DFT results

RhFeSrAs2 [I-4m2, No. 119], Sn substituting for As, doped with 25% tin by DFT (r2SCAN) => average DOS within approximately ±0.4 eV of the Fermi level 0.486 states/eV per atom
(100)-oriented Tl2CuAgCl6 surface [I4/mmm, No. 139], thickness t = 6.9 Å by DFT (LDA) (remark: doubtful: it includes the strain energy of another functional's geometry) => E_surf 0.30 J/m²